crystal & case & method & remark & result \\
\hline
amorphous SiO₂ with 4.1 OH per 100 Å² of surface & reaction O-H* + MoCl5 → O-MoCl4* + HCl at a full inhibitor layer of pinacolborane (bound by HBpin + H* → BC6H12O2* + H2; 2.8 per nm²), 1.45 nm² of surface per supercell & HSE06-D3(BJ)//r2SCAN+rVV10 & not checked against measurements; one patch of a glass that a learned potential made; the reference layer relaxed to a lower form; the slab has a lower form & apparent activation energy relative to the separated reactants 1.68 eV; activation barrier from the adsorbed state 2.43 eV; change in transition-state energy due to the inhibitor (inhibited − uninhibited, most favorable site on each) 2.19 eV; reaction energy to the adsorbed products, relative to the separated reactants 1.42 eV; overall energy change of reaction from isolated reactants to isolated products 1.44 eV \\
gaseous MoMe3 & name: trimethylmolybdenum & PBE0-D3(BJ)//ωB97X-D3(BJ) & not checked against measurements & ionisation energy (vertical) 7.64 eV; adiabatic ionisation energy 7.43 eV; vertical electron affinity 0.11 eV \\
surface reaction cyclo[CH₂CH₂CH₂CH₂CH₂CH₂]* → cyclo[CH₂CH₂CH₂CH₂CH₂CH]* + H* on a CsCl-type RuSi(110) surface terminated by both Ru and Si & - & rev-vdW-DF2 & this method missed its lab check & reaction barrier measured from the adsorbed reactant 1.05 eV; transition-state energy relative to the gas-phase reactant 0.49 eV \\
amorphous 1:1:4 indium-gallium-zinc oxide & Zn atom (bonded to 4 O; to 5 O without the defect; 3.89 Å from the defect) at an O vacancy holding two H (charge 0; as two H on metals; the missing O was bonded to 1 In and 3 Zn; nearest metals Zn at 1.9 Å, Zn at 2.1 Å, Zn at 2.3 Å, In at 2.6 Å and Zn at 3.1 Å) & r2SCAN & such values missed their lab check; a learned potential made the glass & QCC C_Q for Zn-67 -13.5 MHz; quadrupolar asymmetry parameter η_Q 0.79 \\
Cl-terminated Ge(001)-(2×1) except at the reaction site & reaction GeH4(g) → GeH3* + H* (dissociative adsorption) at the two atoms of one dimer (bare Ge and bare Ge), slab model with a 2.56 nm² lateral cell & transition-state theory on r2SCAN+rVV10 & this method missed its lab check on barriers & log₁₀ of the rate of crossing the barrier from the gas, per free site, in s⁻¹, at p = 1 Torr and T = 300 °C 0.5; log₁₀ of the rate of crossing the barrier from the gas, per free site, in s⁻¹, at p = 1 Torr and T = 400 °C 1.0; log₁₀ of the rate of crossing the barrier from the gas, per free site, in s⁻¹, at p = 1 Torr and T = 500 °C 1.3; log10 k (s⁻¹) for barrier crossing from the adsorbed state, 300 °C 4.8; log10 k (s⁻¹) for barrier crossing from the adsorbed state, 400 °C 5.9; log10 k (s⁻¹) for barrier crossing from the adsorbed state, 500 °C 6.8 \\
Cu self-diffusion along the Σ11 (113)[1-10] symmetric tilt grain boundary in fcc Cu & - & PBEsol & the same calculation in r2SCAN missed its lab check & Cu monovacancy formation energy 1.10 eV; self-interstitial formation energy E_f^SIA of Cu 2.09 eV \\
entrance-channel complex of the gas-phase ScCl₃ + SiHCl₃ → Sc(SiCl₃)Cl₂ + HCl silylation & singlet state & ωB97M-V//ωB97X-D3(BJ) & not checked against measurements & ΔH_298 with respect to the isolated reactants -58.8 kJ mol⁻¹ \\
Cu₂O(100) with bridging OH at an areal density of 5.6/nm², standing in for copper's native oxide & reaction MoF6 → MoF5* + F*, 1.43 nm² of surface per supercell & rev-vdW-DF2//r2SCAN+rVV10 & not checked against measurements & reaction energy to the adsorbed products, relative to the separated reactants -0.64 eV \\